r2SCAN+rVV10 predicts that HfO2, polar orthorhombic phase (Pca21) ((111) thin film, +3% biaxial misfit strain, collective polarization reversal passing through the tetragonal structure) (remark: not checked against measurements; the tetragonal structure is no minimum here, so the path may pass by others) has a barrier height for polarization switching of 52.9 meV per formula unit, a half the switched polarization along c of 44.3 μC/cm2 and an out-of-plane spontaneous polarization of 25.0 μC/cm2.

r2SCAN+rVV10 on rev-vdW-DF2 geometries gives an ordered monolayer of the sulfonic acid C4H10O3S (R-SO3H → RSO3* + ½ H2, R = butyl) on clean Cu(111) single-crystal surface (grafting density 3.64 molecules/nm², 1 per simulation cell) (remark: not checked against measurements) an energy change per molecule on reaction of the gas with the uncoated surface (negative if energy is released) of -1.44 eV and a work function Φ of the uncoated substrate of 4.95 eV.

optB88-vdW//rev-vdW-DF2 gives the reaction Rh(acac)2* → Rh(acac)* + acac* on Al/Rh-terminated RhAl(110) (acac: acetylacetonate) (remark: the same calculation in rev-vdW-DF2 missed its lab check; the barrier may be far too high, as the path may not begin at the reactant's lowest pose) an Ea from the adsorbed reactant of 0.78 eV.

DFT (r2SCAN) predicts that an O atom (bonded to 2 In and 1 Zn; 2.40 Å from the defect) at interstitial H (charge -1; as H on metal; nearest metals In at 2.0 Å, In at 2.0 Å, Zn at 2.8 Å, In at 2.9 Å and In at 3.8 Å) in amorphous oxide of In and Zn in the atomic ratio 1:1 (remark: such values missed their lab check; a learned potential made the glass; usually not the lowest form at this charge) has a ¹⁷O quadrupolar coupling constant C_Q of 6.44 MHz and an electric-field-gradient (EFG) asymmetry η of 0.47.

RPBE//r2SCAN+rVV10 predicts that the reaction O-Hf(C5H5)(NMe2)2* + H2 → O-HfH(C5H5)(NMe2)* + HNMe2 (co-reactant's ligand exchange; following O-H* + HfCp(NMe2)3 → O-Hf(C5H5)(NMe2)2* + HNMe2; the grafted Hf is bonded to one O of the surface) on α-cristobalite SiO2(101) with 4.9 single silanols per nm² (1.63 nm² cell) (remark: not checked against measurements; other bonds change too) has a reaction energy after desorption of the gaseous product, relative to the separated reactants of 0.42 eV, an energy of the adsorbed products relative to the separated reactants, before desorption of 0.50 eV and an energy required to desorb the gaseous product of -0.08 eV.

HSE06 on r2SCAN geometries gives a Zn atom (neighbours O at 1.88, 1.91, 1.92 and 2.07 Å; nearest metal Zn at 2.89 Å; 2.64 Å from the defect) at an O vacancy (charge +1; the missing O was bonded to 1 In, 1 Ga and 2 Zn; nearest metals In at 1.7 Å, Ga at 2.0 Å, Zn at 2.3 Å, Zn at 2.6 Å and Ga at 3.5 Å) in amorphous InGaZnO4 generated with a cooling rate of 3 K/ps (remark: a learned potential made the glass; this form is never the stable one in HSE06) a s contribution to the local spin moment in the PAW sphere of -0.001 electrons, an atomic p spin population (PAW sphere) of -0.001 electrons and a d component of the site-projected spin magnetisation (PAW sphere) of 0.004 electrons.

LAK ΔSCF on r2SCAN geometries gives a Ga atom (neighbours O at 1.83, 1.85, 1.94 and 2.15 Å; H at 1.67 Å; nearest metal Ga at 2.90 Å; 1.64 Å from the defect) at an O vacancy holding two H (charge 0; as two H on metals; the missing O was bonded to 4 Ga; nearest metals Ga at 1.6 Å, Ga at 2.1 Å, Ga at 2.3 Å, Ga at 2.3 Å and Ga at 3.2 Å) in amorphous oxide of In and Ga in the atomic ratio 1:2 (remark: not checked against measurements; a learned potential made the glass) a Ga 2p core-level shift (CLS) from the mean Ga binding energy in the pristine film of -0.21 eV.

ωB97M-V/C-PCM//B3LYP-D4 gives Ge-H scission by HF2⁻ (aq., Ge(GeH3)2(SiH3)-H cluster for SiGe) (3 additional explicit water molecules, 1 M etchant, direct pathway without adduct formation) (remark: this method missed its lab check; the change with temperature is unreliable; ωB97M-V's barriers for Ge and SiGe are far above those from measured etch rates) a log10 k (Eyring, per bond, k in s⁻¹, 80 °C, 1 M etchant) of -9.5.

vdW-DF2 predicts that WOCl4 on O-precovered Ru(0001) (quarter monolayer, hcp hollows, 2×2 periodicity) (coverage 0.99 per nm², reacted: split into WOCl3 (on O and Ru) and Cl (on Ru), 1 W-Cl bond opened) (remark: not checked against measurements; other products may be lower) has an E_ads for reactive adsorption from the gas phase (negative if exothermic) of -2.14 eV.

r2SCAN+rVV10 on rescaled rev-vdW-DF2 geometries gives Ni substituting for one Ir atom at a depth of 3.5 Å in Si-terminated IrSi(011) (unit cell with b < a < c) (remark: the same calculation in rev-vdW-DF2 missed its lab check on pure metals) a substitutional formation energy referenced to ferromagnetic solid Ni and to solid Ir of 0.12 eV.

HSE06 + transition-state theory with r2SCAN prefactors predicts that missing oxygen atom in amorphous Ga-Zn oxide with an Ga-to-Zn atomic ratio of 2:1 (independent structural model 4 with 168 atoms) (remark: a learned potential made the glass; not checked against measurements) has a log₁₀ D_eff (cm² s⁻¹) at 100 °C, accounting for trapping in charge state 0, with the Fermi level at the conduction-band minimum of -29.6, a log₁₀ D_eff (cm² s⁻¹) at 200 °C, accounting for trapping in charge state 0, with the Fermi level at the conduction-band minimum of -23.5, a log₁₀ D_eff (cm² s⁻¹) at 300 °C, accounting for trapping in charge state 0, with the Fermi level at the conduction-band minimum of -19.5 and a log₁₀ D_eff (cm² s⁻¹) at 400 °C, accounting for trapping in charge state 0, with the Fermi level at the conduction-band minimum of -16.6.

hybrid DFT (HSE06) predicts that Zr on W's site in free-standing monolayer 2H-WSe2 (remark: the spin is unsure; such sites, shapes and spins missed their lab check) has a N_↑ − N_↓ (q = +1) of 3 μB and a N_↑ − N_↓ (q = 0) of 2 μB.

BEEF-vdW on rescaled rev-vdW-DF2 geometries gives a single B_Mo defect on a site 0.7 Å under the stepped (321) surface of Mo (remark: the same calculation in rev-vdW-DF2 missed its lab check on pure metals) a ΔE for host + BH3(g) → host with B in place of one Mo + 3/2 H2(g) + Mo(s) of -0.30 eV and an E_seg (vs. equivalent site 4.0 Å deep, negative when this site is preferred) of -1.43 eV.

r2SCAN+rVV10 gives a zero-bias MIM junction of FE Hf0.5Zr0.5O2(001) (Pca2_1) with Mo(110) on both sides (8 cation planes thick, ordered alloy, bcc Mo strained to fit the film, abrupt single-domain model, polarization counted from cubic fluorite, with 1/2 O added and 1/2 H added for each outermost cation at its top interface, polarized toward the top interface, planes counted from the interface that the polarization points away from) (remark: not checked against measurements) a LDOS at EF (cation plane 7) of 0.0053 per eV per cation and a LDOS at EF (cation plane 8) of 0.072 per eV per cation.

PBEsol on r2SCAN+rVV10 geometries predicts that Zr on the Hf sublattice at the 180° domain boundary on (010) in polar orthorhombic Hf0.5Zr0.5O2 (Pca2_1, No. 29) (with the tetragonal pattern reversed and the polar layers in register, which is locally Pbca, cations ordered in planes that alternate along c, at +1% biaxial strain across the polar axis, charge 0, defect at (0, 0, 0) of the non-polar parent's cell, one defect per 53 Å² of wall) (remark: not checked against measurements) has a domain-wall binding energy of the defect (positive = bound) of 0.001 eV and an unsigned energy difference of the defect between the two domains of 0.000 eV.

DFT (PBEsol) predicts that a rutile-type TiO2–SnO2 superlattice with (110) interfaces (1 and 1 cation planes in turn, stress-free, space group Pm, the ideal rutile cell's axes a ≤ b, single domain at 0 K and fixed strain) (remark: the same calculation in r2SCAN+rVV10 missed its lab check; the cell is polar, so this may be a frozen ferroelectric's response; undoped rutile TiO2 comes out much too soft) has an average total (electronic + ionic) dielectric constant of 47.0, an out-of-plane static dielectric constant of 24.6, a static k-value in the a direction of 22.7, a static κ along the b axis of 22.7 and a static relative permittivity along the c axis of 95.6.

HSE06-D3(BJ)//r2SCAN+rVV10 gives the reaction AsH3(g) + H* → AsH2* + H2(g) (exchange with a surface group; the two bonds swap partners) at a surface Si atom at a step's edge on H-passivated Si(001)-(2×1) with nonrebonded SB step edges (slab model with a 4.73 nm² lateral cell) (remark: not checked against measurements) a surface reaction barrier from the adsorbed reactant, E_act of 2.07 eV, an apparent barrier referenced to separated reactants of 1.74 eV, an energy barrier of the reverse surface reaction, from adsorbed products of 2.23 eV and an overall activation energy, largest rise from any state to a later one, with desorption included of 2.07 eV.

ωB97M-V//ωB97X-D3(BJ) predicts that Cl-atom loss on electron ionization of gaseous TaCl3(OH) (products: TaCl2(OH)⁺ + Cl + 2 e⁻) (remark: not checked against measurements) has a thermodynamic threshold (T = 0 K) of 11.47 eV.

r2SCAN-D4//ωB97X-D3(BJ) gives the gas-phase dissociative ionization e⁻ + GeMeBr → GeBr + CH3⁺ + 2 e⁻ (remark: not checked against measurements) a thermodynamic threshold (T = 0 K) of 12.63 eV.

CCSD(T)//ωB97X-D3(BJ) predicts that dissociative electron capture by NiBr yielding Ni⁻ + Br in the gas phase (remark: not checked against measurements; includes a large, rough spin-orbit shift) has a thermodynamic threshold (T = 0 K) of 2.20 eV.

HSE06 on r2SCAN geometries predicts that an H atom (of a hydroxyl; nearest O at 0.995 and 1.81 Å; its O has Ga at 1.93 Å (which has 4 O), Zn at 2.06 Å (4 O), Zn at 2.23 Å (5 O)) at an O vacancy holding two H (charge +2; as one H on metal and a hydroxyl; the missing O was bonded to 1 In, 1 Ga and 2 Zn; nearest metals In at 2.0 Å, Zn at 2.2 Å, Zn at 2.4 Å, Ga at 2.6 Å and Zn at 3.5 Å) in amorphous In-Ga-Zn oxide (In:Ga:Zn = 1:1:2) (remark: such values missed their lab check, which had only other elements; a learned potential made the glass; includes a lasting rearrangement of the glass) has a ²H quadrupole coupling constant C_Q of 0.209 MHz and an electric-field-gradient (EFG) asymmetry η of 0.04.

harmonic transition-state theory on rev-vdW-DF2 gives Ir(CH2CHCH2)3* → Ir(CH2CHCH2)2(CH2CHCH)* + H* on Al/Ir-terminated IrAl(110) (remark: this method missed its lab check on barriers; the barrier may be too low, as DFT didn't follow the whole path) a log₁₀ of the forward rate constant kf (s⁻¹) at 200 °C of 10.6, a log₁₀ of the forward rate constant kf (s⁻¹) at 300 °C of 11.1, a log₁₀ of the forward rate constant kf (s⁻¹) at 400 °C of 11.4, a lg(k_rev/s⁻¹) at 300 °C, site-normalised, unit coverages of -12.4 and a log10 of the reaction probability per incident gas molecule at 300 °C of -1.1.

PBE0-D3(BJ) gives the gas-phase reaction [Hf(NMe2)4]2 → 2 Hf(NMe2)4 (remark: not checked against measurements) a 298 K dissociation enthalpy of 53.2 kJ mol⁻¹ and a molar reaction entropy Δ_rS_m at 298 K and 1 bar of 284 J/(mol K).

scalar-relativistic CCSD(T) predicts that a single gas-phase pair of neutral Rb and Zr atoms (lowest-lying state found, measured from the free-atom dissociation limit) (remark: not checked against measurements) has a pair interaction energy at an interatomic distance of 2.6 Å of 0.427 eV, a pair interaction energy at an interatomic distance of 2.8 Å of 0.047 eV and a pair interaction energy at an interatomic distance of 3 Å of -0.185 eV.

rev-vdW-DF2 predicts that solid-phase In(acac)3 (acac = acetylacetonate) (hypothetical P21/c molecular crystal with 4 formula units in the primitive cell, packing taken from the Cr analog) (remark: this method missed its lab check on differences between like compounds; probably too high, as the crystal has no thermal expansion or disorder; a very soft mode may overstate the entropy and pressure) has an entropy of sublimation at 298 K and 1 bar of 303 J/(mol K).

ωB97M-V//ωB97X-D3(BJ) predicts that the gas-phase dissociative electron attachment e⁻ + RuCpEt → RuCp⁻ + C2H5 (remark: not checked against measurements; a ground state's spin is unsure) has a thermodynamic threshold (T = 0 K) of 2.57 eV.

detailed balance with unit sticking on rev-vdW-DF2 gives AlBr2I adsorbed on Al3Sc(111) exposing both Al and Sc atoms (remark: this method missed its lab check on binding energies; some starts fell apart, so it may be short-lived) a log₁₀ of the desorption rate coefficient in s⁻¹ at 200 °C of -6.3, a log₁₀ of the desorption rate coefficient in s⁻¹ at 300 °C of -2.3 and a log₁₀ of the desorption rate coefficient in s⁻¹ at 400 °C of 0.5.

DFT (r2SCAN) gives a Ni_{i} center in alpha-aluminum oxide (lowest formation energy configuration for each q) (remark: not checked against measurements) a relaxation volume in charge state +1 with the Fermi level at the valence band maximum of 10.7 Å³ and a defect relaxation volume in charge state +1 at EF = E_CBM of 18.7 Å³.

PBEsol (partly with r2SCAN force constants) + T-matrix and Boltzmann transport gives a Si_{Sb} center in gallium antimonide (charge state -1, free-carrier scattering neglected) (remark: the same calculation in r2SCAN missed its lab check on dopants that give free carriers; the defect's scattering is probably a little low; the host's gap nearly or wholly closes in this functional) a number density of defects degrading the 300 K lattice thermal conductivity by 10% of 2.8e+19 per cm³ and a number density of defects degrading the 300 K lattice thermal conductivity by 50% of 3.8e+20 per cm³.

r2SCAN+rVV10//rev-vdW-DF2 predicts that the reaction 1/2 [RhCl(PF3)2]2(g) + 1/2 Zn(C2H5)2(g) → Rh(s) + 1/2 ZnCl2(g) + 2 PF3(g) + 1/2 C2H4(g) + 1/2 C2H6(g) (remark: this method missed its lab check, putting depositions too far uphill) has an electronic reaction energy ΔEr of 0.86 eV, a ΔG_rxn (200 °C, each gas at 1 bar) of -1.11 eV, a ΔG_rxn (300 °C, each gas at 1 bar) of -1.49 eV and a ΔG_rxn (400 °C, each gas at 1 bar) of -1.85 eV.

HSE06 on r2SCAN geometries gives an O atom (bonded to 4 In; 3.45 Å from the defect) at an O vacancy (charge 0; the missing O was bonded to 2 In and 2 Ga; nearest metals Ga at 1.8 Å, In at 1.9 Å, Ga at 2.2 Å, In at 2.7 Å and Ga at 3.3 Å) in amorphous In-Ga oxide (In:Ga = 3:1) (remark: such values missed their lab check; a learned potential made the glass; it may ionize in a larger cell) a ¹⁷O quadrupolar coupling constant C_Q of -1.92 MHz.

DFT (PBEsol) predicts that (Gd, Ta) co-doped anatase TiO2 (1 Gd_Ti + 1 Ta_Ti in 8 f.u.) (most favorable arrangement found, P1 symmetry, no external stress) (remark: not checked against measurements) has a lowest optical phonon frequency ω(Γ) for the 24-atom cell with no LO-TO correction of 45 cm^-1 and a frequency of the hardest optical Γ mode in the 24-atom cell with no LO-TO correction of 908 cm^-1.